Simulation summary

C7H4BrNO (P21), at 2 GPa
functional: r2SCAN0
calculated band gap: 4.2 eV

stannite SnCdCu<sub>2</sub>S<sub>4</sub> (I-42m), +1% [110] uniaxial strain
functional: DFT (r2SCAN)
calculated band gap: 0.3 eV
measured: unstrained SnCdCu2S4 (stannite, I-42m): band gap 1.24 eV (300 K, direct, average or recommended value)

NaInHfF6 (P312), +3% biaxial strain in the (10-10) plane, other dimensions held
functional: hybrid DFT (HSE06)
calculated band gap: 5.8 eV

CdMgSSe (R3m)
functional: r2SCAN+SOC
calculated band gap: 1.6 eV

FePd (Pmma)
functional: DFT-PBEsol
calculated band gap: 0.0 eV

CH<sub>3</sub>N<sub>3</sub>O<sub>2</sub>Se (P-1), under 8 GPa pressure
functional: r2SCAN+D3(BJ)
calculated band gap: 3.7 eV

GaCo<sub>4</sub>Fe<sub>3</sub> (P4/mmm)
functional: BEEF-vdW
calculated band gap: 0.0 eV

ZnCu<sub>2</sub>CdSc<sub>4</sub> (R-3m), (0001) plane strained biaxially by -0.75%
functional: DFT (LDA)
calculated band gap: 0.0 eV

FeK<sub>2</sub>Se<sub>2</sub>O<sub>6</sub> (R-3m)
functional: hybrid DFT (HSE06)
calculated band gap: 3.6 eV

C<sub>2</sub>H<sub>6</sub>Cd (P2<sub>1</sub>/c)
functional: r2SCAN+D3(BJ)
calculated band gap: 4.1 eV

Mg2SeS (P-4m2)
functional: hybrid DFT (HSE06)
calculated band gap: 3.8 eV

AgCuSc<sub>2</sub>O<sub>4</sub> (C2/m), under 3 GPa pressure
functional: N12
calculated band gap: 2.3 eV

Cd<sub>2</sub>CaAsSb (P3m1)
functional: hybrid DFT (HSE06)
calculated band gap: 0.5 eV

AlGa<sub>2</sub>MgCa (I-4m2)
functional: rSCAN
calculated band gap: 0.0 eV

Al<sub>4</sub>Fe<sub>3</sub>Mn<sub>2</sub> (P-3m1), under 8 GPa pressure
functional: hybrid DFT (HSE06)
remark: doubtful
calculated band gap: 0.0 eV

NiCeGe (P6<sub>3</sub>/mmc)
functional: MN12-SX
calculated band gap: 0.3 eV